Simulation summary

ZrPt6Ag (space group P4/mmm, no. 123), ε_biax = -2.4% in the (001) plane by SCAN -> density of states within about 0.2 eV of the Fermi level 0.769 states/eV per atom
beta-gallium(II) sulfide (space group P63/mmc, no. 194), sheared by +2.25% between the [11-20] and [1-100] axes by PET-MAD-S 1.6+D3(BJ) (machine-learned potential) -> energy relative to the unstrained cell 1.314 meV/atom, shear stress 0.902 GPa
Mg2ZnHgSSe3 (space group Pm, no. 6), external pressure of 4 GPa by PBEsol -> hole mass (harmonic mean over directions) 0.274 m_e
Ag5Al (space group Cmmm, no. 65) by HSE06 -> volume 17.2 Å³ per atom